## InGaZnO₄ (amorphous, 6.9 surface OH per nm²), surface Ga atom (bonded to 3 O, and to Cl of the adsorbate; 1.1 Å below the adsorbate-free surface's top heavy atom) beside reacted SiH2Cl2 (split into ClH2Si (on O) and Cl (on Ga)), adsorption density 0.86 nm⁻²
PBEsol ΔSCF on r2SCAN+rVV10 geometries results
remark: its lab check passed, but had no case like this; one small patch, and a learned potential made the glass; the surface is metastable, as it has a lower form; its calibration, in a metal, may not carry over; other products may be lower
core-level Ga 2p3/2 binding energy (from the vacuum level of the adsorbate-free surface, calibrated to one measured line): 1122.18 eV